DFT results

Formula, Case, Functional, Remark, Harmonic wavenumber [cm-1]
"hydroxylated α-cristobalite SiO2(101) (single silanols, 4.9 OH/nm²)", "gain peak (mostly the O-H stretch of OH bonded to Si; the lower in wavenumber of 2 such) in the infrared difference spectrum (after less before, reacting groups only, field normal to the surface, 20 cm-1 line width) of the step O-HfCl3* + Me2NNH2 → O-HfCl2(NHNMe2)* + HCl (earlier: HfCl4 binds at O-H and loses Cl as HCl), A_cell = 1.6 nm²", r²SCAN+rVV10, such values missed their lab check in r2SCAN+rVV10; the product may have lower forms, 3805